First-principles data

crystal & symmetry & system & observed & theory & calculated band gap [eV] \\
\hline
antifluorite Mg2Ge & Fm-3m & start: r²SCAN & band gap = 0.57 eV & GW (G₀W₀@r2SCAN) & 0.75 \\